Computed values

DFT (r2SCAN) gives a (11-3)-oriented RbCO<sub>2</sub>N<sub>4</sub> surface (C2/c) an IP of 5.31 eV.
r2SCAN+rVV10 predicts that the (100) surface of K3AsSe3 (P213) has an IP of 4.17 eV.
r2SCAN+rVV10 predicts that a (001)-oriented PrNHCl surface (Pnma) (remark: 4f levels left out) has an IP of 4.62 eV.
DFT (r2SCAN) gives a (111)-oriented Sc<sub>4</sub>Hf<sub>3</sub>O<sub>12</sub> surface (P-1) an IP of 6.76 eV.
DFT (r2SCAN) predicts that a (01-12)-oriented Sr<sub>3</sub>NiOs<sub>2</sub>O<sub>9</sub> surface (P-3m1) has an IP of 4.14 eV.
r2SCAN+rVV10 gives a (100)-oriented Mg<sub>2</sub>AsN<sub>3</sub> surface (Cmc2<sub>1</sub>) an IP of 4.52 eV.
r2SCAN+rVV10 gives the (111) surface of Rb2HgAsBr6 (Fm-3m) an IP of 6.05 eV.
DFT (r2SCAN) predicts that a (110)-oriented lanthanum hafnate pyrochlore surface has an IP of 5.55 eV.